{"compound": "zinc palladium arsenide (ZnPd5As)", "space_group": "P4/mmm, tetragonal", "system": "lattice fixed to that of MgPd5As", "method": "r2SCAN", "average DOS within approximately ±0.2 eV of the Fermi level [states/eV per atom]": 0.374}
{"compound": "Nb3Cu2Al intermetallic", "space_group": "P4/mmm, tetragonal", "method": "PBEsol", "average DOS within approximately ±0.2 eV of the Fermi level [states/eV per atom]": 0.649, "isotropic shear modulus μ (Hill approximation) [GPa]": 68.87, "Hill Young's modulus EH [GPa]": 182.2, "elastic tensor component C11 [GPa]": 278.7, "elastic tensor component C12 [GPa]": 108.7, "elastic tensor component C13 [GPa]": 129.1}